[DFT-LDA] bilayer of GaSe-type Ga2SSe (S-Ga-Ga-Se from the bottom) in AbbA AccA stacking, stacking order: bottom → top, anions: uppercase (remark: not checked against measurements): energy relative to AbbA BaaB stacking = 53.16 meV per unit cell, interlayer separation measured between the facing planes of atoms = 3.765 Å, change in electrostatic potential from the bottom vacuum to the top vacuum = 448.1 mV
[DFT-LDA] bilayer of GaSe-type GaInTe2 (Te-Ga-In-Te from the bottom) midway between AbbA BaaB and AbbA CbbC stacking, stacking order: bottom → top, anions: uppercase (remark: not checked against measurements): energy relative to AbbA BaaB stacking = 22.28 meV per unit cell, interlayer separation measured between the facing planes of atoms = 3.354 Å, change in electrostatic potential from the bottom vacuum to the top vacuum = -204.7 mV
[r2SCAN+rVV10] two GaSe-type In₂SeTe layers, Te-In-In-Se (from the bottom) on Se-In-In-Te (from the bottom), AbbA CbbC stacked, stacking order: bottom → top, anions: uppercase (remark: not checked against measurements): energy relative to AbbA BaaB stacking = 8.61 meV per unit cell, interlayer separation measured between the facing planes of atoms = 3.440 Å, ω_shear (rigid layers) = 11.0 cm⁻¹, ω_LBM (rigid layers) = 19.5 cm⁻¹